Computed values

r²SCAN gives Ar at the Σ7 (21-30)[0001] symmetric tilt grain boundary in hcp Ru (substituting on the most compressed Ru site, one solute atom per 0.61 nm²) (remark: this method missed its lab check) a segregation energy from a substitutional site in bulk Ru (negative if bound) of -1.96 eV.